Relaxed structures from a DFT study of Zn on Al's site near the interface of amorphous Al2O3 on amorphous InGaZnO4

They can include metastable forms and reference structures, such as a clean host or a free molecule. Learned potentials proposed many of the starting structures, and made any amorphous part.

A periodic cell (Al51Ga20In20O158Zn21, charge -1), relaxed in r2SCAN:
270
Lattice="11 0 0 0 11 0 0 0 25.6374" pbc="T T T"
O 7.736 9.694 0.148
O 0.315 9.925 0.241
Ga 8.273 3.764 0.285
In 2.547 3.918 0.494
Zn 6.912 0.303 0.642
Zn 3.563 0.53 0.658
O 5.593 7.056 0.651
Ga 5.64 5.253 1.104
O 8.954 5.328 1.079
In 3.565 7.456 1.075
In 9.432 9.121 1.054
O 5.848 3.236 1.186
In 10.933 6.152 1.156
O 1.393 7.715 1.153
O 3.777 5.301 1.44
O 3.075 2.18 1.642
O 9.035 2.671 1.61
Zn 10.936 2.904 1.633
O 3.35 9.817 1.585
O 0.381 0.987 1.745
Zn 1.482 9.626 1.844
O 0.869 4.475 2.205
O 5.825 0.294 2.349
O 9.646 7.541 2.534
Ga 5.799 2.118 2.581
O 8.834 10.559 2.578
O 6.39 5.542 2.901
Zn 8.434 5.797 2.93
Ga 10.399 0.305 3.125
O 4.286 7.704 3.102
Ga 2.842 2.017 3.435
Zn 8.842 2.875 3.512
O 0.434 9.726 3.514
In 4.287 9.881 3.466
O 1.05 6.721 3.742
O 7.149 2.091 3.849
O 4.59 2.684 3.896
Zn 4.957 4.695 3.974
Ga 1.331 4.874 3.975
Ga 10.729 7.986 3.974
In 7.388 10.914 4.148
O 2.922 0.358 4.169
O 9.324 4.554 4.264
Zn 2.868 7.13 4.284
In 6.027 7.316 4.29
O 1.65 3.008 4.378
O 10.118 1.479 4.52
O 6.029 9.386 4.462
O 3.191 5.199 4.597
O 7.917 6.913 5.033
Zn 1.621 10.188 5.05
O 2.969 8.835 5.156
Ga 5.713 2.419 5.503
O 8.748 10.073 5.547
O 6.147 4.232 5.551
Zn 0.114 2.951 5.663
O 10.646 8.129 5.78
O 0.826 4.893 5.906
O 6.582 0.891 5.96
In 8.25 5.003 5.964
O 5.066 6.828 6.14
In 2.781 4.036 6.383
In 9.774 0.547 6.525
O 4.137 2.323 6.596
In 8.66 8.238 6.616
Zn 0.276 6.529 6.727
O 0.832 10.745 6.743
In 3.884 8.289 6.951
Zn 2.736 0.922 7.101
O 9.721 2.626 7.057
O 1.487 2.515 7.184
O 4.143 10.393 7.331
Zn 5.633 5.379 7.37
O 9.396 6.299 7.402
O 1.734 7.668 7.619
In 6.348 10.821 7.684
O 7.421 4.43 7.805
O 7.026 8.812 7.825
Ga 0.803 9.279 7.894
O 3.978 4.506 8.043
O 8.422 0.416 8.179
In 8.073 2.557 8.527
Ga 4.392 2.709 8.556
O 10.107 9.04 8.625
O 6.061 1.881 8.658
In 0.233 3.047 8.799
Zn 8.53 5.514 9.033
O 3.311 1.166 9.124
O 4.182 8.318 9.065
Ga 3.86 10.214 9.235
O 5.917 6.104 9.265
O 1.938 9.756 9.351
O 10.93 1.114 9.544
Zn 2.239 7.588 9.581
O 9.432 3.811 9.66
In 6.294 8.137 9.668
O 5.676 10.391 9.837
O 1.681 3.89 10.013
In 9.339 10.937 10.03
Zn 1.63 0.516 10.108
Ga 9.977 7.898 10.135
O 8.309 7.064 10.234
Ga 4.678 5.276 10.325
O 4.527 3.41 10.387
O 0.475 6.916 10.384
Zn 6.089 1.278 10.561
O 8.043 1.52 10.605
O 3.19 6.396 10.763
Ga 2.87 2.998 11.196
O 9.751 9.362 11.308
In 1.196 5.317 11.602
O 2.175 1.387 11.698
In 9.194 2.85 11.729
O 3.391 9.354 11.813
O 5.432 5.917 12.006
Zn 7.524 6.276 11.972
Ga 4.224 7.499 11.964
O 5.902 8.471 11.959
O 5.205 1.217 12.243
O 10.964 3.663 12.269
O 8.123 4.535 12.394
Zn 5.016 10.317 12.366
O 2.833 4.227 12.54
O 10.116 1.046 12.746
Ga 0.936 1.253 13.037
Ga 9.804 8.939 13.111
O 8.31 7.748 13.216
Ga 2.3 9.117 13.314
Zn 4.355 4.889 13.426
O 0.555 8.277 13.41
O 3.267 7.351 13.5
O 0.577 5.615 13.637
Ga 5.931 2.029 13.684
O 7.786 2.176 13.753
Ga 6.7 8.436 13.768
O 1.544 10.746 13.909
O 5.877 3.835 14.01
Al 0.074 3.99 14.062
Al 7.755 4.056 14.051
O 6.263 10.192 14.055
O 0.996 2.5 14.337
Al 0.656 6.986 14.645
O 9.504 9.933 14.606
In 9.316 1.067 14.778
O 9.442 3.789 14.834
O 7.478 5.584 15.021
O 3.141 9.237 15.09
O 5.747 7.609 15.214
O 4.142 5.7 15.337
Al 3.663 7.513 15.319
O 5.326 1.448 15.373
O 10.22 7.24 15.616
O 1.991 6.781 15.731
Al 1.976 10.438 15.652
Al 6.193 10.927 15.664
O 3.088 3.408 15.826
Al 5.843 5.694 15.821
Al 8.651 6.494 16.044
Al 1.425 2.523 16.08
O 0.68 4.27 16.066
Al 2.467 5.057 16.08
Al 9.849 8.979 16.081
O 7.835 0.308 16.212
O 2.269 1.003 16.306
O 8.197 8.25 16.349
Al 4.609 2.761 16.411
O 0.493 9.666 16.368
O 10.545 1.871 16.469
Al 9.825 3.571 16.66
O 5.761 4.103 16.767
O 5.539 9.748 16.785
Al 6.528 8.224 16.933
O 8.082 2.797 17.232
O 8.932 5.139 17.176
O 3.975 7.664 17.29
O 6.664 6.397 17.355
Al 7.294 4.313 17.621
O 2.749 10.16 17.685
Al 7.903 1.141 17.774
O 4.31 1.939 17.927
O 2.533 5.219 17.852
Al 4.211 9.309 17.858
O 1.551 2.592 18.05
Al 2.647 1.057 18.146
Al 1.005 9.588 18.083
Al 2.753 6.881 18.342
O 10.322 3.514 18.488
O 1.385 7.948 18.549
O 10.194 9.1 18.543
O 6.493 0.519 18.638
Al 10.891 1.79 18.628
Al 1.159 4.313 18.632
O 9.33 0.804 18.749
O 6.765 8.508 18.707
O 0.888 0.218 18.81
O 0.117 5.752 18.859
Al 7.212 6.792 19.146
Al 9.463 5.05 19.214
O 7.487 4.743 19.322
O 8.952 6.84 19.321
Al 10.708 7.44 19.268
Al 5.132 1.504 19.471
O 4.562 9.338 19.635
Al 9.473 10.294 19.661
Al 6.39 9.956 19.818
O 3.347 0.884 19.88
O 3.465 6.748 19.956
O 1.863 4.262 20.338
O 5.953 6.385 20.331
O 0.452 1.925 20.427
O 6.016 2.795 20.431
O 8 10.175 20.537
Al 0.981 0.209 20.706
Al 6.162 4.618 20.784
Al 4.854 7.754 20.782
O 2.061 9.762 20.821
O 5.578 0.349 20.873
O 9.787 4.717 20.939
O 0.135 7.472 20.99
Al 3.756 10.461 20.955
Al 2.96 5.474 21.058
O 10.458 10.373 21.071
O 6.218 8.774 21.448
Al 1.298 3.003 21.468
O 4.381 4.546 21.584
Al 6.609 1.661 21.817
Al 0.091 5.778 21.811
Al 1.684 8.184 21.777
O 3.612 8.296 22.01
O 8.28 2.343 22.239
O 1.851 6.284 22.16
Al 7.59 9.607 22.18
O 7.192 4.847 22.283
Al 8.876 4.208 22.39
O 1.005 0.49 22.514
O 2.692 2.483 22.488
O 0.454 3.972 22.637
O 3.861 10.994 22.731
Al 4.144 3.39 22.906
Al 10.616 10.248 22.867
O 6.988 0.125 23.006
O 9.092 9.083 22.985
O 5.611 2.423 23.106
O 9.862 5.929 23.103
Al 2.467 0.887 23.296
O 0.789 8.879 23.27
O 5.005 6.433 23.462
Al 4.172 7.929 23.649
Al 6.565 5.782 23.694
Al 5.333 10.86 23.741
Al 9.297 7.45 23.758
Al 8.707 1.723 23.863
O 7.643 7.085 24.103
O 10.022 0.553 24.18
O 9.316 3.554 24.195
O 5.266 9.198 24.224
Al 0.091 3.967 24.326
O 4.049 3.511 24.674
O 2.813 7.981 24.759
O 2.148 0.576 24.958
Al 5.725 2.705 24.997
Al 1.057 8.39 25.008
O 6.651 4.567 25.055
O 5.189 0.874 25.218
O 7.503 1.992 25.159
O 0.999 5.16 25.226
O 10.293 7.671 25.228
Zn 6.618 8.261 25.277
O 0.577 2.604 25.355
Al 0.445 0.76 25.505

A periodic cell (Al51Ga20In20O158Zn21, net moment 1 μB), relaxed in r2SCAN:
270
Lattice="11 0 0 0 11 0 0 0 25.6374" pbc="T T T"
O 7.745 9.67 0.225
O 0.296 9.921 0.249
Ga 8.297 3.709 0.306
O 5.513 6.965 0.424
In 2.52 3.876 0.51
Zn 6.901 0.291 0.645
Zn 3.579 0.492 0.669
Ga 5.604 5.141 1.105
O 8.963 5.29 1.067
In 10.926 6.117 1.134
In 3.474 7.423 1.106
In 9.452 9.1 1.123
O 5.827 3.178 1.2
O 1.345 7.71 1.154
O 3.758 5.292 1.429
O 3.077 2.148 1.64
O 9.03 2.625 1.637
O 3.352 9.753 1.567
Zn 10.93 2.867 1.673
O 0.383 0.953 1.771
Zn 1.486 9.655 1.843
O 0.878 4.447 2.19
O 5.744 0.259 2.27
O 9.681 7.483 2.547
Ga 5.795 2.05 2.595
O 8.871 10.5 2.672
O 6.396 5.557 2.83
Zn 8.456 5.747 2.927
O 4.396 7.677 3.039
Ga 10.437 0.277 3.193
Ga 2.871 1.985 3.438
In 4.354 9.869 3.427
O 0.473 9.688 3.522
Zn 8.847 2.799 3.555
O 1.157 6.7 3.709
O 7.152 1.989 3.848
O 4.615 2.657 3.905
Zn 5.026 4.67 3.994
Ga 1.373 4.848 3.956
Ga 10.805 7.925 3.961
O 2.959 0.315 4.138
O 9.315 4.507 4.246
Zn 2.979 7.088 4.285
In 6.097 7.324 4.32
In 7.507 10.887 4.301
O 1.667 2.976 4.357
O 6.096 9.392 4.444
O 10.114 1.44 4.578
O 3.24 5.157 4.573
Zn 1.69 10.124 5.037
O 7.968 6.895 5.056
O 3.078 8.802 5.122
Ga 5.743 2.375 5.521
O 6.207 4.186 5.529
Zn 0.124 2.885 5.649
O 8.834 10.085 5.724
O 10.712 8.068 5.757
O 0.842 4.851 5.865
In 8.296 4.975 5.973
O 6.67 0.903 6.052
O 5.093 6.784 6.117
In 2.793 3.995 6.353
O 4.146 2.284 6.573
Zn 0.335 6.483 6.722
In 8.755 8.206 6.69
O 0.936 10.697 6.74
In 9.868 0.499 6.789
In 3.959 8.272 6.957
Zn 2.759 0.874 7.089
O 9.729 2.61 7.093
O 1.497 2.49 7.171
Zn 5.655 5.353 7.375
O 9.455 6.227 7.393
O 4.208 10.363 7.35
O 1.829 7.606 7.588
O 7.431 4.425 7.808
O 7.031 8.77 7.819
In 6.421 10.803 7.769
Ga 0.871 9.202 7.859
O 3.987 4.479 8.012
O 8.448 0.394 8.403
In 8.061 2.555 8.546
Ga 4.379 2.689 8.531
O 10.162 8.89 8.477
O 6.047 1.879 8.655
In 0.245 3.061 8.778
Zn 8.541 5.522 9.028
O 3.317 1.145 9.1
O 4.218 8.287 9.083
Ga 3.881 10.181 9.246
O 5.929 6.074 9.276
O 1.962 9.715 9.338
O 10.93 1.059 9.375
Zn 2.259 7.552 9.571
O 9.456 3.839 9.659
In 6.32 8.116 9.67
O 5.67 10.396 9.905
Zn 1.625 0.508 10.016
O 1.668 3.906 10.014
Ga 9.991 7.927 10.074
O 8.321 7.076 10.221
Ga 4.687 5.257 10.332
In 9.369 0.19 10.41
O 4.513 3.39 10.382
O 0.48 6.929 10.386
Zn 6.004 1.364 10.567
O 7.938 1.716 10.671
O 3.189 6.364 10.77
Ga 2.85 3.001 11.186
O 9.75 9.356 11.278
O 2.137 1.381 11.626
In 1.197 5.334 11.61
In 9.158 3.031 11.708
O 3.411 9.334 11.79
O 5.418 5.897 12.016
Zn 7.498 6.351 11.969
Ga 4.224 7.482 11.964
O 5.919 8.435 11.979
O 5.176 1.214 12.269
O 10.978 3.651 12.293
Zn 5.055 10.303 12.298
O 10.078 0.997 12.476
O 8.116 4.64 12.454
O 2.806 4.192 12.566
Ga 0.881 1.242 12.935
Ga 9.807 8.929 13.084
O 8.311 7.768 13.241
Ga 2.297 9.117 13.275
Zn 4.348 4.859 13.423
O 0.549 8.278 13.399
O 3.247 7.353 13.492
O 0.552 5.62 13.633
Ga 5.951 2.012 13.686
O 7.815 2.195 13.749
Ga 6.695 8.448 13.793
O 1.506 10.748 13.836
O 5.877 3.817 14.017
Al 0.053 3.996 14.091
Al 7.731 4.086 14.081
O 6.273 10.206 14.057
O 0.795 2.378 14.341
Al 0.642 6.994 14.637
O 9.514 9.982 14.559
In 9.326 1.097 14.763
O 9.41 3.818 14.86
O 7.446 5.602 15.056
O 3.1 9.248 15.073
O 5.722 7.622 15.229
O 4.119 5.701 15.325
Al 3.634 7.522 15.307
O 5.339 1.456 15.379
O 10.203 7.268 15.605
Al 1.922 10.455 15.58
O 1.97 6.781 15.73
Al 6.198 10.935 15.668
O 3.057 3.388 15.772
Al 5.81 5.724 15.84
O 0.675 4.256 15.993
Al 2.45 5.046 16.049
Al 8.644 6.513 16.043
Al 9.82 9.012 16.047
Al 1.382 2.506 16.06
O 7.844 0.323 16.214
O 2.233 0.994 16.281
O 8.174 8.273 16.333
O 0.464 9.693 16.344
Al 4.592 2.774 16.385
O 10.5 1.878 16.504
Al 9.778 3.575 16.678
O 5.725 4.126 16.777
O 5.53 9.764 16.793
Al 6.511 8.237 16.94
O 8.052 2.832 17.249
O 8.923 5.167 17.196
O 3.952 7.677 17.277
O 6.64 6.412 17.38
Al 7.26 4.354 17.631
O 2.733 10.181 17.703
Al 7.899 1.166 17.77
O 2.507 5.209 17.824
Al 4.186 9.322 17.846
O 4.284 1.953 17.902
O 1.532 2.594 18.029
Al 2.628 1.062 18.121
Al 0.986 9.602 18.055
Al 2.719 6.879 18.308
O 10.32 3.533 18.49
O 1.366 7.963 18.532
O 10.181 9.115 18.536
O 6.48 0.557 18.636
Al 10.877 1.798 18.63
Al 1.164 4.308 18.652
O 6.747 8.524 18.716
O 0.869 0.217 18.817
O 9.312 0.829 18.766
O 0.131 5.759 18.901
Al 9.459 5.069 19.21
Al 7.206 6.812 19.16
O 7.463 4.772 19.339
O 8.947 6.856 19.32
Al 10.701 7.46 19.267
Al 5.112 1.55 19.448
O 4.546 9.367 19.634
Al 9.473 10.31 19.657
Al 6.381 9.991 19.801
O 3.323 0.93 19.868
O 3.45 6.749 19.92
O 1.909 4.238 20.339
O 0.455 1.928 20.425
O 5.956 2.846 20.445
O 5.947 6.419 20.364
O 7.991 10.186 20.523
Al 0.985 0.205 20.706
Al 4.828 7.792 20.733
Al 6.159 4.655 20.803
O 5.559 0.391 20.859
O 9.759 4.727 20.937
O 2.1 9.76 20.864
Al 3.764 10.538 20.924
O 0.113 7.498 20.994
Al 2.946 5.501 21.058
O 10.46 10.371 21.07
Al 1.304 2.997 21.473
O 6.181 8.811 21.454
O 4.387 4.661 21.706
Al 6.588 1.69 21.81
Al 0.053 5.791 21.799
Al 1.667 8.173 21.789
O 3.622 8.135 22.052
O 8.258 2.359 22.233
O 1.803 6.269 22.151
Al 7.582 9.62 22.159
O 7.176 4.864 22.32
Al 8.877 4.208 22.398
O 1.004 0.495 22.514
O 2.699 2.483 22.505
O 0.422 3.953 22.627
O 3.856 10.969 22.721
Al 4.133 3.405 22.941
Al 10.608 10.253 22.865
O 6.984 0.137 22.992
O 9.071 9.086 22.98
O 5.6 2.434 23.113
O 9.832 5.931 23.099
Al 2.465 0.874 23.306
O 0.771 8.876 23.276
Al 4.141 7.958 23.711
Al 5.334 10.858 23.719
Al 8.692 1.707 23.849
Al 6.615 5.737 23.776
O 4.987 6.401 23.834
Al 9.292 7.461 23.755
O 7.636 7.091 24.118
O 10.013 0.546 24.171
O 9.309 3.535 24.199
O 5.277 9.198 24.227
Al 0.09 3.936 24.324
O 4.055 3.507 24.706
O 2.781 8.005 24.787
O 2.147 0.557 24.967
Al 5.717 2.663 25.007
Al 1.018 8.397 25.019
O 6.671 4.524 25.101
O 5.178 0.855 25.192
O 7.5 1.962 25.163
O 1.003 5.138 25.208
O 10.27 7.669 25.232
Zn 6.645 8.296 25.27
O 0.567 2.585 25.374
Al 0.44 0.747 25.517

A periodic cell (Al51Ga20In20O158Zn21, charge +1), relaxed in r2SCAN:
270
Lattice="11 0 0 0 11 0 0 0 25.6374" pbc="T T T"
O 7.735 9.675 0.167
O 0.31 9.915 0.242
Ga 8.287 3.741 0.282
In 2.538 3.895 0.5
O 5.589 7.042 0.642
Zn 6.919 0.295 0.662
Zn 3.558 0.514 0.666
Ga 5.627 5.195 1.11
O 8.954 5.307 1.09
In 3.517 7.433 1.09
In 9.445 9.106 1.072
O 5.826 3.203 1.197
In 10.931 6.133 1.153
O 1.371 7.709 1.163
O 3.773 5.298 1.422
O 9.051 2.68 1.625
Zn 10.958 2.882 1.648
O 3.354 9.788 1.587
O 0.38 0.966 1.746
O 3.07 2.163 1.652
Zn 1.482 9.637 1.847
O 0.874 4.466 2.207
O 5.831 0.275 2.359
O 9.652 7.52 2.543
Ga 5.798 2.097 2.6
O 8.831 10.557 2.568
O 6.382 5.533 2.89
Zn 8.441 5.788 2.946
Ga 10.399 0.289 3.134
O 4.312 7.67 3.088
Ga 2.843 2.005 3.447
Zn 8.852 2.852 3.534
O 0.433 9.712 3.517
In 4.302 9.871 3.461
O 1.077 6.714 3.752
O 7.153 2.082 3.859
O 4.592 2.676 3.909
Zn 4.97 4.681 3.989
Ga 1.331 4.862 3.981
Ga 10.742 7.968 3.979
O 2.93 0.34 4.165
In 7.393 10.9 4.159
O 9.338 4.543 4.257
Zn 2.895 7.107 4.289
In 6.044 7.304 4.317
O 1.65 2.999 4.383
O 10.122 1.469 4.522
O 6.036 9.366 4.46
O 3.2 5.185 4.592
O 7.931 6.888 5.04
Zn 1.635 10.169 5.046
O 2.995 8.815 5.129
Ga 5.704 2.4 5.518
O 8.764 10.063 5.543
O 6.155 4.222 5.567
Zn 0.127 2.935 5.674
O 10.653 8.11 5.784
O 0.834 4.888 5.91
O 6.563 0.866 5.956
In 8.3 4.985 5.977
O 5.051 6.803 6.14
In 2.78 4.036 6.399
In 9.781 0.541 6.53
O 4.128 2.32 6.607
In 8.674 8.233 6.627
Zn 0.291 6.522 6.74
O 0.845 10.736 6.734
In 3.884 8.276 6.958
Zn 2.722 0.912 7.114
O 9.71 2.631 7.05
O 1.485 2.517 7.199
O 4.129 10.374 7.335
Zn 5.651 5.361 7.362
O 9.41 6.282 7.414
O 1.747 7.669 7.611
In 6.343 10.802 7.684
O 7.427 4.426 7.801
O 7.019 8.79 7.811
Ga 0.804 9.275 7.892
O 3.991 4.503 8.057
O 8.419 0.404 8.172
In 8.069 2.539 8.53
Ga 4.39 2.69 8.563
O 10.101 9.027 8.606
O 6.06 1.87 8.654
In 0.222 3.045 8.807
Zn 8.53 5.504 9.042
O 3.309 1.15 9.128
O 4.18 8.301 9.077
O 5.916 6.093 9.248
Ga 3.855 10.201 9.245
O 1.931 9.744 9.356
O 10.925 1.101 9.521
Zn 2.234 7.595 9.584
O 9.415 3.801 9.668
In 6.3 8.134 9.668
O 5.681 10.374 9.824
O 1.663 3.89 10.03
In 9.336 10.928 10.024
Zn 1.62 0.506 10.107
Ga 9.973 7.896 10.126
O 8.303 7.058 10.23
Ga 4.654 5.263 10.285
O 4.515 3.399 10.387
O 0.472 6.913 10.365
Zn 6.087 1.253 10.556
O 8.038 1.505 10.601
O 3.178 6.385 10.758
Ga 2.864 2.992 11.193
O 9.749 9.355 11.3
In 1.192 5.336 11.601
O 2.159 1.389 11.692
In 9.17 2.827 11.746
O 3.4 9.35 11.801
O 5.425 5.893 11.977
Zn 7.523 6.285 11.973
Ga 4.226 7.494 11.951
O 5.909 8.448 11.958
O 5.204 1.207 12.236
O 10.922 3.702 12.277
O 8.128 4.546 12.399
Zn 5.017 10.307 12.384
O 2.835 4.231 12.539
O 10.119 1.051 12.742
Ga 0.938 1.238 13.043
Ga 9.807 8.932 13.104
O 8.314 7.739 13.218
Ga 2.305 9.114 13.303
Zn 4.365 4.895 13.414
O 0.561 8.276 13.398
O 3.275 7.345 13.49
O 0.602 5.62 13.636
Ga 5.939 2.026 13.667
O 7.797 2.185 13.739
Ga 6.708 8.432 13.775
O 1.547 10.739 13.903
O 5.883 3.836 13.986
Al 0.071 4.009 14.084
Al 7.758 4.064 14.061
O 6.265 10.188 14.052
O 1.002 2.515 14.314
Al 0.667 6.996 14.642
O 9.499 9.929 14.596
In 9.313 1.057 14.775
O 9.437 3.811 14.841
O 7.473 5.586 15.032
O 3.149 9.238 15.078
O 5.749 7.612 15.221
O 4.145 5.699 15.325
Al 3.671 7.515 15.311
O 5.333 1.455 15.358
O 10.227 7.241 15.609
Al 1.98 10.435 15.644
O 1.998 6.788 15.733
Al 6.194 10.931 15.66
O 3.087 3.409 15.816
Al 5.839 5.708 15.832
O 0.679 4.273 16.05
Al 8.662 6.492 16.036
Al 1.424 2.524 16.067
Al 2.469 5.058 16.068
Al 9.848 8.979 16.074
O 7.835 0.317 16.21
O 2.265 1.004 16.294
O 10.543 1.877 16.448
Al 4.611 2.765 16.396
O 8.201 8.243 16.353
O 0.494 9.665 16.358
Al 9.819 3.572 16.662
O 5.762 4.106 16.757
O 5.548 9.755 16.791
Al 6.533 8.227 16.938
O 8.085 2.812 17.239
O 8.939 5.152 17.192
O 3.978 7.67 17.284
O 6.654 6.397 17.373
Al 7.288 4.329 17.622
O 2.749 10.164 17.678
Al 7.91 1.152 17.77
O 2.523 5.218 17.842
O 4.313 1.94 17.911
Al 4.211 9.315 17.851
O 1.549 2.586 18.044
Al 2.651 1.061 18.13
Al 1.002 9.59 18.069
Al 2.747 6.883 18.32
O 10.332 3.517 18.488
O 1.38 7.95 18.55
O 10.189 9.1 18.535
O 6.501 0.539 18.645
Al 10.899 1.788 18.64
Al 1.171 4.302 18.636
O 9.337 0.809 18.748
O 6.765 8.512 18.718
O 0.891 0.209 18.82
O 0.13 5.747 18.909
Al 9.459 5.044 19.218
Al 7.212 6.795 19.153
O 7.48 4.752 19.331
O 8.958 6.84 19.335
Al 10.704 7.448 19.256
Al 5.133 1.53 19.458
O 4.563 9.356 19.636
Al 9.479 10.297 19.656
Al 6.397 9.977 19.806
O 3.345 0.911 19.871
O 3.468 6.748 19.933
O 1.891 4.241 20.336
O 0.456 1.917 20.436
O 5.986 2.822 20.447
O 5.957 6.402 20.356
O 8.004 10.18 20.536
Al 0.993 0.196 20.709
Al 4.847 7.777 20.75
Al 6.163 4.636 20.796
O 5.575 0.37 20.87
O 9.768 4.705 20.946
O 2.103 9.761 20.852
Al 3.781 10.516 20.938
Al 2.961 5.48 21.04
O 0.134 7.474 20.991
O 10.474 10.343 21.066
Al 1.311 2.992 21.472
O 6.2 8.794 21.462
O 4.385 4.601 21.648
Al 6.594 1.672 21.819
Al 0.066 5.755 21.815
Al 1.698 8.188 21.791
O 3.621 8.191 22.038
O 1.82 6.279 22.128
O 8.265 2.344 22.241
Al 7.59 9.614 22.173
O 7.181 4.853 22.31
Al 8.861 4.189 22.397
O 1.007 0.48 22.519
O 2.703 2.47 22.495
O 0.458 3.972 22.633
O 3.872 10.967 22.736
Al 4.141 3.392 22.929
Al 10.615 10.241 22.867
O 6.993 0.128 23.013
O 9.083 9.074 22.985
O 5.608 2.421 23.122
O 9.839 5.931 23.099
Al 2.473 0.867 23.3
O 0.784 8.865 23.273
Al 6.586 5.753 23.743
O 4.989 6.391 23.667
Al 4.164 7.921 23.686
Al 5.342 10.845 23.748
Al 9.29 7.45 23.765
Al 8.689 1.694 23.857
O 10.016 0.539 24.176
O 9.315 3.54 24.195
O 7.638 7.079 24.151
O 5.279 9.178 24.244
Al 0.094 3.944 24.325
O 4.05 3.493 24.696
O 2.801 7.982 24.777
O 2.15 0.556 24.962
Al 5.715 2.671 25.013
Al 1.042 8.386 25.016
O 6.662 4.551 25.096
O 5.192 0.848 25.229
O 7.507 1.976 25.176
O 0.996 5.145 25.223
O 10.285 7.661 25.234
Zn 6.622 8.262 25.307
O 0.579 2.588 25.359
Al 0.444 0.746 25.502
